Computed values

When Bi4Cl4S2SeTe [Cm] is calculated with LDA (remark: doubtful: it includes the strain energy of another functional's geometry), the energy of mixing from Bi2STeCl2 and Bi2SSeCl2 in the P3m1 structure is 1.462 meV/atom.

When hafnium germanate [P21212] is calculated with HSE06, the energy of formation is -2.65 eV per atom.